According to r2SCAN meta-GGA, CaRh<sub>6</sub>Sn<sub>6</sub> (Immm, no. 71) has a plasma frequency of 3.97 eV, an rms electron group velocity at E<sub>F</sub> of 6.27 ×10⁵ m/s, a ρ<sub>0λ</sub> product of 22.1 ×10⁻¹⁶ Ω m², a minimum plasma energy ħω_p of 1.88 eV, a largest intraband plasma frequency of 6.31 eV and a ρ<sub>0λ</sub> along the best axis of 9.22 ×10⁻¹⁶ Ω m².